Calculated properties

LAK predicts that ordered Ga0.4Al0.6P0.2As0.8 in Imm2, no. 44 has a direction-averaged hole mass mh (harmonic mean) of 0.259 m0.
rev-vdW-DF2+U+SOC predicts that NiMnS2O8 in P-3m1, no. 164 has a max. atomic spin moment ms of 4.686 μ_B and a magnitude of the largest atomic orbital magnetic moment of 0.192 μ_B.